Crystal	Symmetry	Case	Method	Remark	Result
AlCo2Ta2	P4/mbm	-	PBEsol	-	volume 14.0 Å³/atom
Mo2Re2TaTi	Imm2	P = 5 GPa	LDA	-	density of states within about 0.2 eV of the Fermi level 1.121 states/eV per atom
AuIn2	Fm-3m	+3% biaxial strain parallel to (110), zero out-of-plane strain	r²SCAN	-	mean distance to the nearest neighbour 2.889 Å; shortest distance from In to its first shell of neighbours 2.889 Å; longest distance from In to its first shell of neighbours 2.920 Å
AgGa2Pt3	P4/mmm	-	PET-OMAD-S (machine-learned potential)	-	lowest optical phonon at the zone centre (negative if imaginary) 41.20 cm⁻¹
AsSeSn	Pnna	-	r2SCAN+rVV10	-	volume 29.2 Å³/atom
C6H14Fe2N4O4Se2	P-1	-	r2SCAN+rVV10	-	energy of formation -0.20 eV/atom
rhombohedral KNbO3	R3m	-	rSCAN	-	calculated band gap 2.94 eV
delafossite CuLaO2	R-3m	under biaxial strain of +1.6% in the (10-10) plane	PBEsol	-	energy relative to the unstrained cell 5.102 meV/atom; mean in-plane stress, positive in tension 2.979 GPa
Ba3Cu2O5S2Sc2	I4/mmm	under biaxial strain of +1% in the (110) plane	PBEsol	-	volume 16.4 Å³/atom
ZrPtSi	Pnma	-1% uniaxial strain along [001]	r²SCAN	-	longest distance from Pt to its first shell of neighbours 2.571 Å; mean transverse strain 0.288 %
BiCrO3	Pm-3m	-	SevenNet-0 (machine-learned potential)	not the ground state	longitudinal speed of sound in a polycrystal 5.501 km/s; transverse speed of sound in a polycrystal 2.439 km/s; elastic Debye temperature 357.2 K
CdPb4S4Se	R3m	-	HSE06	-	calculated band gap 1.01 eV
AlAs2In4P3	Imm2	with the lattice vectors of Ga4AlP3As2	r²SCAN	-	calculated band gap 1.13 eV
CuTaW6	P4/mmm	-	rev-vdW-DF2	-	density of states within about 0.2 eV of the Fermi level 0.622 states/eV per atom
Co2Ge2Nb	I4/mmm	-	HSE06	without LO-TO splitting	top optical phonon 367 cm-1
ClH2LiO	Pmma	-	PBEsol	-	calculated band gap 5.42 eV